Calculated properties

Compound; Symmetry; System; Functional; Remark; Result
InGaZnO4; P2/m; point defect Os_Ga, no cation disorder, net spin moment per supercell 2 μB in charge state +3 and 1 μB in charge state +2; DFT (r2SCAN); "the carrier changes its orbital on the way; such barriers missed their lab check, and real ones can be far lower"; "Marcus-theory energy barrier to electron capture, initial charge +3 0.10 eV; classical barrier to hole trapping by the defect in charge state +2, from configuration-coordinate curves 0.06 eV; nonradiative hole capture barrier in the Marcus approximation, charge state +2 before capture 0.06 eV"
SiO2(101) surface (α-cristobalite) bearing 4.9 OH/nm² as single silanols; -; reaction O-H* + AlMe2Cl → O-AlMeCl* + CH4 (first ligand exchange), 1.63 nm² supercell; transition-state theory on rev-vdW-DF2//r2SCAN+rVV10; r2SCAN+rVV10 missed its lab check on barriers; "log10(k/s⁻¹) from the adsorbed state at 100 °C 6.0; log10(k/s⁻¹) from the adsorbed state at 200 °C 7.6; log10(k/s⁻¹) from the adsorbed state at 300 °C 8.6; log10(k/s⁻¹) from the adsorbed state at 400 °C 9.3"